Calculated properties

A Zn atom (bonded to 4 O; 3.77 Å from the defect) at interstitial H (charge -1; as H on metal; nearest metals Zn at 1.6 Å, In at 2.2 Å, Zn at 2.4 Å, In at 3.1 Å and Zn at 3.1 Å) in amorphous In-Zn mixed oxide with a molar In-to-Zn ratio of 1:2 was studied in LAK on r2SCAN geometries (remark: such values missed their lab check; a learned potential made the glass; usually not the lowest form at this charge; the sign means little, as η is near 1), where its ⁶⁷Zn quadrupole coupling constant (C_Q) equals 9.1 MHz. A Zn atom (bonded to 5 O; to 4 O without the defect; 3.74 Å from the defect) at interstitial H (charge -1; as a hydroxyl; nearest metals Ga at 2.3 Å, Zn at 2.4 Å, Zn at 2.6 Å, Zn at 2.7 Å and Zn at 3.0 Å) in amorphous Ga-Zn mixed oxide with a molar Ga-to-Zn ratio of 1:2 was studied in LAK on r2SCAN geometries (remark: such values missed their lab check; a learned potential made the glass; metals trap two of the electrons, and in HSE06 such forms are almost never as stable as charge +1; includes a lasting rearrangement of the glass), where its ⁶⁷Zn quadrupole coupling constant (C_Q) equals 14.0 MHz. Within DFT-r2SCAN, a Zn atom (bonded to 3 O; 3.48 Å from the defect) at an O vacancy holding one H (charge +1; as H on metal; the missing O was bonded to 1 In and 3 Zn; nearest metals Zn at 2.0 Å, Zn at 2.1 Å, In at 2.4 Å, Zn at 2.8 Å and Zn at 3.4 Å) in amorphous In-Zn mixed oxide with a molar In-to-Zn ratio of 1:3 (remark: such values missed their lab check; a learned potential made the glass) is found to have a ⁶⁷Zn quadrupole coupling constant (C_Q) of 54.2 MHz and an electric-field-gradient (EFG) asymmetry η of 0.33. Within LAK on r2SCAN geometries, a Zn atom (bonded to 4 O; 2.72 Å from the defect) at an O vacancy (charge 0; the missing O was bonded to 1 Ga and 3 Zn; nearest metals Ga at 1.5 Å, Zn at 1.6 Å, Zn at 2.7 Å, Zn at 2.8 Å and Zn at 3.1 Å) in amorphous Ga-Zn mixed oxide with a molar Ga-to-Zn ratio of 1:5 (remark: such values missed their lab check; a learned potential made the glass) is found to have a ⁶⁷Zn quadrupole coupling constant (C_Q) of 37.3 MHz. Within LAK on r2SCAN geometries, a Zn atom (bonded to 3 O and 1 H; to 3 O without the defect; 1.82 Å from the defect) at interstitial H (charge -1; as H on metal; nearest metals Ga at 1.6 Å, Zn at 1.8 Å, Zn at 3.0 Å, Ga at 3.4 Å and Ga at 3.4 Å) in amorphous Ga-Zn mixed oxide with a molar Ga-to-Zn ratio of 2:1 (remark: such values missed their lab check; a learned potential made the glass; usually not the lowest form at this charge) is found to have a ⁶⁷Zn quadrupole coupling constant (C_Q) of 27.7 MHz. A Zn atom (bonded to 4 O at 1.92 to 2.07 Å) (the higher in coupling of 2 such) in amorphous In-Zn mixed oxide with a molar In-to-Zn ratio of 1:5 (defect-free quenched configuration #6) was studied in r2SCAN with semicore states (remark: such values missed their lab check; a learned potential made the glass), where its ⁶⁷Zn quadrupole coupling constant (C_Q) equals 27.1 MHz. A Zn atom (bonded to 4 O; to 3 O without the defect; 3.58 Å from the defect) at an O vacancy holding one H (charge -1; as H on metal; the missing O was bonded to 2 Ga and 1 Zn; nearest metals Ga at 1.2 Å, Ga at 1.7 Å, Zn at 2.7 Å, Ga at 3.5 Å and Zn at 3.6 Å) in amorphous Ga-Zn mixed oxide with a molar Ga-to-Zn ratio of 1:1 was studied in HSE06 on r2SCAN geometries (remark: such values missed their lab check; a learned potential made the glass; metals trap two of the electrons), where its ⁶⁷Zn quadrupole coupling constant (C_Q) equals -28.0 MHz. A Zn atom (bonded to 4 O at 1.92 to 2.03 Å) in amorphous oxide with a metal composition of In:Ga:Zn = 2:1:3 (defect-free quenched configuration #7) was studied in r2SCAN with semicore states (remark: such values missed their lab check; a learned potential made the glass), where its ⁶⁷Zn quadrupole coupling constant (C_Q) equals 25.2 MHz. Within HSE06 on r2SCAN geometries, a Zn atom (neighbours O at 1.88, 1.94, 1.97 and 2.07 Å; nearest metal Zn at 2.65 Å; 2.69 Å from the defect) at interstitial H (charge +1; as a hydroxyl; nearest metals Zn at 2.5 Å, In at 2.7 Å, Zn at 2.7 Å, In at 2.8 Å and Ga at 3.1 Å) in amorphous oxide with a metal composition of In:Ga:Zn = 2:3:1 (remark: such values missed their lab check; a learned potential made the glass; includes a lasting rearrangement of the glass) is found to have a ⁶⁷Zn quadrupole coupling constant (C_Q) of 17.7 MHz and an electric-field-gradient (EFG) asymmetry η of 0.17. Within DFT-r2SCAN, a Zn atom (bonded to 4 O; 3.99 Å from the defect) at an O vacancy (charge 0; the missing O was bonded to 4 In; nearest metals In at 1.4 Å, In at 2.0 Å, In at 2.4 Å, In at 2.8 Å and Zn at 3.7 Å) in amorphous In-Zn oxide (In:Zn = 2:1) (remark: such values missed their lab check; a learned potential made the glass) is found to have a ⁶⁷Zn quadrupole coupling constant (C_Q) of -21.9 MHz and an electric-field-gradient (EFG) asymmetry η of 0.09. Within LAK on r2SCAN geometries, a Zn atom (bonded to 4 O; 2.93 Å from the defect) at an O vacancy with one H 4.6 Å away (charge +1; as H on metal; the missing O was bonded to 1 In and 3 Zn; the metals nearest to the vacant site are Zn at 1.9 Å, Zn at 2.3 Å, In at 2.6 Å, Zn at 2.9 Å and Ga at 3.2 Å) in amorphous InGaZnO<sub>4</sub> quenched at 270 K/ps (remark: such values missed their lab check; a learned potential made the glass; includes a lasting rearrangement of the glass; the sign means little, as η is near 1) is found to have a ⁶⁷Zn quadrupole coupling constant (C_Q) of 24.4 MHz. A Zn atom (with a share of the trapped electrons; neighbours O at 1.97, 2.01 and 2.49 Å; nearest metal Ga at 2.58 Å; 1.67 Å from the defect) at an O vacancy with one H 2.2 Å away (charge -1; as H on metal; the missing O was bonded to 2 Ga and 1 Zn; the metals nearest to the vacant site are Ga at 1.6 Å, Zn at 1.7 Å, Ga at 2.7 Å, Zn at 3.1 Å and Zn at 3.2 Å) in amorphous In-Ga-Zn oxide (In:Ga:Zn = 1:1:2) was studied in DFT-r2SCAN (remark: such values missed their lab check; a learned potential made the glass; metals trap two of the electrons, and in HSE06 such forms are almost never as stable as charge +1; includes a lasting rearrangement of the glass; the sign means little, as η is near 1), where its ⁶⁷Zn quadrupole coupling constant (C_Q) equals 28.8 MHz and its electric-field-gradient (EFG) asymmetry η equals 0.91.